DFT results

KAgPo (P4/nmm) was studied in DFT-r2SCAN, where its conduction-band effective mass equals 0.09 m₀.
Within SOGGA, orthorhombic ordered Hf0.25Zr0.75 (Pmm2) is found to have an electronic density of states near the Fermi level (within about 0.2 eV) of 1.019 states/eV per atom.
Within HSEsol, tetragonal ordered In0.75Ga0.25Sb (P-4m2) is found to have a V/N of 32.4 Å^3/atom.
orthorhombic Al2GaN3 (Imm2) (in the ScAl2N3 lattice) was studied in DFT-r2SCAN, where its static dielectric constant ε_0 equals 9.6.